We ran r2SCAN on the (0001) surface of Nd2Zn6Ge3 (space group P-62m) (ending in Zn3Ge3 over Nd2Zn3 and, on the other side, ending in Nd2Zn3 over Zn3Ge3) and found that its avg. surface energy γ_s is 1.29 J m-2 and its directionally averaged mean tensile surface stress f is 1.6 N/m.

We ran r2SCAN on the (102) facet of BaMg2OsH8 (space group P42/mmc) (outermost layer half a layer of H, subsurface Ba and, on the other side, outermost layer half a layer of H, subsurface Mg) and found that its avg. surface energy γ_s is 0.74 J m-2, its occupied surface-state level above the bulk VBM is 0.42 eV and its directionally averaged mean tensile surface stress f is 0.5 N/m.

When the (101) surface of LaPd2Ge2 (space group I4/mmm) (ending in La over Pd and, on the other side, ending in Pd over Ge) is calculated with r2SCAN, the avg. surface energy γ_s is 1.28 J m-2 and the directionally averaged mean tensile surface stress f is 0.8 N/m.

We ran r2SCAN on the (11-1) facet of K4(H6TeO6)(P4O12)·2H2O (space group C2/c) (outermost layer H (out of HOP), subsurface O (out of KH2O), O (out of TeO2), KH2 (out of KH2O), 2 O (out of HO3), OP (out of HOP), half a layer of H, H, K (out of KHO) and O and, on the other side, outermost layer HO (out of KHO), subsurface half a layer of H, O, H (out of HOP), HO (out of HO3), O (out of KH2O), TeO (out of TeO2), KH2 (out of KH2O), HO3, OP (out of HOP) and O) and found that its avg. surface energy γ_s is 0.26 J m-2, its occupied surface-state level above the bulk VBM is 0.74 eV and its directionally averaged mean tensile surface stress f is 0.1 N/m.

We ran r2SCAN+rVV10 on the (110) facet of CuCd2GaSe4 (space group I-42m) (outermost layer CuGaSe2, subsurface Cd2Se2 and, on the other side, outermost layer Cd2Se2, subsurface CuGaSe2) and found that its avg. surface energy γ_s is 0.51 J m-2 and its directionally averaged mean tensile surface stress f is 0.5 N/m.

When the (01-12) facet of ScInTe2 (space group R3m) (outermost layer half a layer of In, subsurface Te) is calculated with r2SCAN+rVV10, the avg. surface energy γ_s is 0.52 J m-2 and the directionally averaged mean tensile surface stress f is 0.6 N/m.

When the (100) facet of half-Heusler ErPtSb (outermost layer Pt, subsurface ErSb and, on the other side, outermost layer ErSb, subsurface Pt) is calculated with r2SCAN, the avg. surface energy γ_s is 1.35 J m-2 and the directionally averaged mean tensile surface stress f is 0.1 N/m.

We ran r2SCAN on the (001) facet of LaMnCoGe2 (space group I-4m2) (outermost layer Ge, subsurface MnCo and, on the other side, outermost layer La, subsurface Ge) and found that its avg. surface energy γ_s is 1.38 J m-2 and its directionally averaged mean tensile surface stress f is 0.3 N/m.

When the (10-11) facet of Lu2CoAl3 (space group P63/mmc) (outermost layer 2 Al, subsurface Co and, on the other side, outermost layer Lu, subsurface Lu and Al) is calculated with r2SCAN, the avg. surface energy γ_s is 1.69 J m-2 and the directionally averaged mean tensile surface stress f is 1.5 N/m.

When the (331) facet of SrCaAuBi (space group F-43m) (outermost layer half a layer of Au, subsurface Sr and, on the other side, outermost layer half a layer of Au, subsurface Ca) is calculated with r2SCAN+rVV10, the avg. surface energy γ_s is 0.69 J m-2 and the directionally averaged mean tensile surface stress f is 0.8 N/m.

We ran r2SCAN on the (100) facet of V3S4 (space group C2/m) (outermost layer S, subsurface V) and found that its avg. surface energy γ_s is 1.35 J m-2 and its directionally averaged mean tensile surface stress f is 0.1 N/m.

We ran r2SCAN+rVV10 on the (103) facet of Sr2Bi (space group I4/mmm) (outermost layer Sr, subsurface Sr and Bi and, on the other side, outermost layer Sr, subsurface Bi) and found that its avg. surface energy γ_s is 0.69 J m-2 and its directionally averaged mean tensile surface stress f is 0.5 N/m.

We ran r2SCAN+U on the (001) facet of MnTi2O4 (space group I41/a) (outermost layer half a layer of Mn, subsurface 2 O) and found that its avg. surface energy γ_s is 1.24 J m-2 and its directionally averaged mean tensile surface stress f is 0.6 N/m.

When the (021) facet of LaCoB3O7 (space group Cmme) (outermost layer O, subsurface 2 Co and, on the other side, outermost layer BO3, subsurface B) is calculated with r2SCAN+U, the avg. surface energy γ_s is 1.28 J m-2, the surface LUMO depth below the bulk conduction band minimum is 0.39 eV and the directionally averaged mean tensile surface stress f is 0.3 N/m.

We ran r2SCAN on the (011) facet of Y3MgAgAu2Ga2 (space group Amm2) (outermost layer Mg, subsurface Au and, on the other side, outermost layer Ga, subsurface YAg) and found that its avg. surface energy γ_s is 1.28 J m-2 and its directionally averaged mean tensile surface stress f is 1.4 N/m.

When the (010) facet of Mo3S4 (space group P-1) (outermost layer S, subsurface S, 2 Mo and 2 Mo and, on the other side, outermost layer S, subsurface S, 2 Mo and S) is calculated with r2SCAN, the avg. surface energy γ_s is 1.18 J m-2 and the directionally averaged mean tensile surface stress f is 0.9 N/m.